DFT results

compound, symmetry, case, functional, remark, result
BaPtNiAl5, Imm2, "(100) surface, 6.2 Å film", r²SCAN, -, work function 3.71 eV
Nb4BSi(101) surface, P4/mcc, 7.6-Å-thick slab, PBEsol, -, surface energy 2.92 J/m2
ZnAlAsSe, R3m, "Sb substituting for Se, 1 in 7", r²SCAN, "doubtful: the moment doesn't fit the electron count, so bands are partly filled on this k-mesh", net spin moment of the cell 0.777 μB; largest spin moment on one atom 0.130 μB
Hf4NiGe (hafnium nickel germanide), I422, "neutral germanium on the nickel site (GeNi), 24-atom host supercell", r²SCAN, -, density of states within about 0.4 eV of the Fermi level 0.867 states/eV per atom
intermetallic CeAgCd2, Fm-3m, -, r²SCAN+SOC, -, net moment 0.27 μB/atom
BeCdSi2As4, I-4, "Au substituting for Cd, 1 in 4", AM05, -, calculated widest gap near the Fermi level 0.868 eV; calculated gap between filled and empty levels 0.000 eV
intermetallic CaMgYZn(110) surface, P4mm, 5.0-Å-thick slab, r²SCAN, -, mean distance to the nearest neighbour 2.996 Å; distance between the film's outermost nuclei 2.921 Å; shortest distance between two atoms 2.862 Å
LiSr3Be3B3O9F4, R3m, "Cl substituting for F (3-fold site), 1 in 8", r²SCAN, -, lattice constant a 10.46 Å; lattice constant c 8.474 Å; mean distance from the doped site to its 3 nearest neighbours 2.113 Å; change in volume per atom 1.955 %
TiSn2S6, P-31m, -, r²SCAN+D3(BJ), -, density 4.008 g/cm³; mean distance to the nearest neighbour 2.488 Å; lattice constant a 6.239 Å; lattice constant c 5.869 Å; mean distance from Sn to its 6 nearest neighbours 2.555 Å; mean distance from Ti to its 6 nearest neighbours 2.468 Å
intermetallic Mg5AgIn4, P4/mmm, -, PET-OMat-S (machine-learned potential), -, energy of formation -0.13 eV/atom
intermetallic TaNi2, Fmmm, -, optPBE-vdW, -, density of states within about 0.4 eV of the Fermi level 0.508 states/eV per atom
La5Ag4Cu, P4/mmm, "(101) surface, 3.6 Å film", r²SCAN, -, surface energy 1.04 J/m2